With LDA, we obtain for NbWN₂I₂ [Cm] a calculated E_gap of 0.00 eV.
Calculations on B3 beryllium telluride with HSE06@PBE yield a calculated E_gap of 2.56 eV. In the lab, BeTe (F-43m) shows a band gap of 2.8 eV.
Calculations on ZnInAl₃ [P1̄] with PBE yield a calculated E_gap of 0.00 eV.
With GLLB-SC, we obtain for the (001) surface of InCl [Cmcm] (6.8 Å film) a calculated E_gap of 3.63 eV.
With HSE06@PBE, we obtain for SiGe3O8 [P3m1] a calculated E_gap of 4.76 eV.
Calculations on a sheet of PbSe [Cmcm] (3 layers) with PBE0@PBE yield a calculated E_gap of 2.06 eV. Experiment gives bulk PbSe (phase not stated) a band gap of 0.27 eV (300 K, at L point).
Calculations on a two-dimensional crystal of Mo₃Se₅S with PBE yield a calculated E_gap of 1.49 eV.
Calculations on the (010) surface plane of auric oxide (Au₂O₃) [Fdd2] (6.4 Å film) with PBEsol (remark: doubtful: the gap is so narrow that the bands may be crossed or inverted) yield a calculated E_gap of 0.13 eV.